Calculated properties

Formula & Symmetry & Case & Functional & Result \\
\hline
PdAu6 & R-3m & (0001) surface & GGA-PBEsol & surface energy 1.26 J/m2 \\
petedunnite (CaZnSi2O6) & C2/c & - & HSE & calculated band gap 6.15 eV \\
tetragonal NaIn$_{3}$As$_{2}$Se$_{2}$ & No. 115 & neutral vacant Se site, Se-rich chemical potentials & r²SCAN+rVV10 & defect formation energy 2.74 eV \\
(110)-oriented melilite-type Ba$_{2}$ZnGe$_{2}$O$_{7}$ surface & - & - & r²SCAN & surface energy 0.98 J/m2 \\